Computed values

formula, case, theory, remark, result
"H_i defect in amorphous In-Sn oxide, cation ratio In:Sn = 9:1", "sample #4, 153 atoms", HSE06 + transition-state theory with r²SCAN prefactors, "a learned potential made the glass; the activation energy is too high, to judge by measurements on In-Ga-Zn oxides", "log10(D [cm²/s]) (q = +1, T = 100 °C) -15.5; log10(D [cm²/s]) (q = +1, T = 200 °C) -12.8; log10(D [cm²/s]) (q = +1, T = 300 °C) -11.0; log10(D [cm²/s]) (q = +1, T = 400 °C) -9.8"
interstitial hydrogen in amorphous indium gallium zinc oxide (In:Ga:Zn = 3:1:1), sample-averaged, HSE06 + transition-state theory with r²SCAN prefactors, "a learned potential made the glass; the activation energy is too high, to judge by measurements", "log10 of the effective defect diffusivity in cm²/s at 100 °C, Fermi level at the conduction band minimum, including trapping at charge -1 -18.0; log10 of the effective defect diffusivity in cm²/s at 200 °C, Fermi level at the conduction band minimum, including trapping at charge -1 -14.5"
an O vacancy in amorphous In-Ga-Zn oxide (In:Ga:Zn = 1:3:2), 168-atom sample no. 3, HSE06 (relaxed in HSE06) + transition-state theory with r²SCAN prefactors, a learned potential made the glass; not checked against measurements, "log10(D [cm²/s]) (q = +2, T = 100 °C) -18.8; log10(D [cm²/s]) (q = +2, T = 200 °C) -15.1; log10(D [cm²/s]) (q = +2, T = 300 °C) -12.8; log10(D [cm²/s]) (q = +2, T = 400 °C) -11.2"
"H_i defect in amorphous In-Si oxide, cation ratio In:Si = 14:1", "sample #1, 152 atoms", HSE06 (relaxed in HSE06) + transition-state theory with r²SCAN prefactors, "a learned potential made the glass; the activation energy is too high, to judge by measurements on In-Ga-Zn oxides", "log10(D [cm²/s]) (q = +1, T = 100 °C) -18.4; log10(D [cm²/s]) (q = +1, T = 200 °C) -14.8; log10(D [cm²/s]) (q = +1, T = 300 °C) -12.5; log10(D [cm²/s]) (q = +1, T = 400 °C) -10.9"
interstitial H in amorphous In-Si oxide (In:Si = 5:1), 155-atom sample no. 5, r²SCAN + transition-state theory, "a learned potential made the glass; the activation energy is too high, to judge by measurements on In-Ga-Zn oxides", "log10(D [cm²/s]) (q = +1, T = 100 °C) -17.1; log10(D [cm²/s]) (q = +1, T = 200 °C) -13.7; log10(D [cm²/s]) (q = +1, T = 300 °C) -11.5; log10(D [cm²/s]) (q = +1, T = 400 °C) -9.9"
interstitial hydrogen in amorphous indium gallium tin oxide (In:Ga:Sn = 4:1:1), "sample #3, 155 atoms", HISS + transition-state theory with r²SCAN prefactors, "a learned potential made the glass; the activation energy is too high, to judge by measurements on In-Ga-Zn oxides", "log10(D [cm²/s]) (q = +1, T = 100 °C) -19.9; log10(D [cm²/s]) (q = +1, T = 200 °C) -16.0; log10(D [cm²/s]) (q = +1, T = 300 °C) -13.4; log10(D [cm²/s]) (q = +1, T = 400 °C) -11.6"
"H_i defect in amorphous In-Ti oxide, cation ratio In:Ti = 5:1", "sample #1, 155 atoms", DD-PBE0 + transition-state theory with r²SCAN prefactors, "a learned potential made the glass; the activation energy is too high, to judge by measurements on In-Ga-Zn oxides; the highest saddle's energy is only estimated", "log10(D [cm²/s]) (q = +1, T = 100 °C) -18.9; log10(D [cm²/s]) (q = +1, T = 200 °C) -15.1; log10(D [cm²/s]) (q = +1, T = 300 °C) -12.6; log10(D [cm²/s]) (q = +1, T = 400 °C) -10.9"
interstitial H in amorphous In-Ga-Zn oxide (In:Ga:Zn = 4:1:1), 174-atom sample no. 6, HISS + transition-state theory with r²SCAN prefactors, "a learned potential made the glass; the activation energy is too high, to judge by measurements", "log10(D [cm²/s]) (q = +1, T = 100 °C) -25.3; log10(D [cm²/s]) (q = +1, T = 200 °C) -19.9; log10(D [cm²/s]) (q = +1, T = 300 °C) -16.3; log10(D [cm²/s]) (q = +1, T = 400 °C) -13.8"